| Compound | Space group | Case | Method | Result | measured |
|---|---|---|---|---|---|
| YSeF(110) surface | Cmcm | - | r²SCAN | surface energy 0.54 J/m2 | - |
| WIr7 | Fm-3m | - | r²SCAN | shear modulus 243 GPa; Young's modulus 600 GPa | - |
| CsTeF5 | Pbcm | (010) surface | r2SCAN+rVV10 | ionization energy 7.62 eV | - |
| CsAuTe(010) surface | Pmma | - | r2SCAN+rVV10 | surface energy 0.33 J/m2 | - |
| Cu2ZnSiSeS3 | Pc | - | HSE06 | calculated band gap 2.74 eV | - |
| tolovkite (IrSbS) | P213 | - | r2SCAN+rVV10 | energy of formation -0.60 eV/atom | - |
| CaCu2Ga2 | P4/nmm | - | r²SCAN | net moment 0.00 μB/atom | - |
| Ti9O17(10-4) surface | P-1 | - | r2SCAN+U | adsorption energy of H2O on a metal or metalloid ion -1.62 eV; adsorption energy of CO on a metal or metalloid ion -0.91 eV; adsorption energy of CO on a metal or metalloid ion less that of H2O 0.72 eV | - |
| CuGaTe2 | P-4m2 | - | HSE06 | calculated least direct gap 0.73 eV; density 5.84 g/cm³ | CuGaTe2 (chalcopyrite, I-42d): band gap = 1.23 eV, density = 5.95 g/cm³ (298 K) |
| La5CuBi3 | P63/mcm | - | PBEsol | density 8.52 g/cm³; energy above competing phases 6 meV/atom; states at Fermi level 1.23 per eV per atom | - |
| Ba3IrN3 | P63/m | - | r²SCAN | energy of formation -0.62 eV/atom | - |
| α-TiNBr | Pmmn | - | r2SCAN+rVV10 | bulk modulus 49 GPa | - |
| V8Cr | I4/mmm | - | r²SCAN | shear modulus 41 GPa; Young's modulus 112 GPa | - |
| Ag2SnSe3 | Cc | temperature: 300, doping: 19 | r2SCAN with spin-orbit coupling | conductivity mass with 10¹⁹ electrons per cm³ at 300 K 0.22 mₑ; peak power factor with electrons at 300 K for 10 fs 1.7 μW/(cm K²); peak power factor with electrons at 300 K for 10 fs along the best axis 2.0 μW/(cm K²); conductivity mass with 10¹⁹ holes per cm³ at 300 K 1.40 mₑ; peak power factor with holes at 300 K for 10 fs 15.0 μW/(cm K²); peak power factor with holes at 300 K for 10 fs along the best axis 19.5 μW/(cm K²) | - |
| ScCuIn2 | I4/mmm | - | r2SCAN+rVV10 | shear modulus 46 GPa; Young's modulus 118 GPa | - |
| Sr5CaO6 | C2/m | - | HSE06 | calculated least direct gap 4.95 eV | - |
| InRhO3 | Pnma | - | G0W0 from r2SCAN, before the exciton | calculated band gap by G0W0, before the exciton 1.47 eV | - |
| eta2-CuAl | C2/m | (31-3) surface | r2SCAN+rVV10 | work function 4.71 eV | - |
| InGa2AlO6 | P21/m | - | HSE06 | calculated band gap 3.99 eV | - |
| IrO2 | Pa-3 | - | r2SCAN+rVV10 | bulk modulus 330 GPa | - |
| Ta2Be3Al(11-20) surface | P63/mmc | - | r²SCAN | work function 4.73 eV | - |
| CuPt2S4 | P2/m | (001) surface | r²SCAN | ionization energy 5.30 eV | - |
| Ba4CaAu2O8 | I4/mmm | - | r²SCAN | net moment 0.00 μB/atom | - |
| MgFeCrO4 | P4122 | - | r2SCAN+U | largest atomic moment 3.79 μB; magnetisation 0.32 T; lead of parallel spins over the best other order -122 meV per magnetic atom | - |